Simulation summary

r²SCAN run on monoclinic SrHf4N6 in C2/m finished: volume per atom = 13.8 Å^3/atom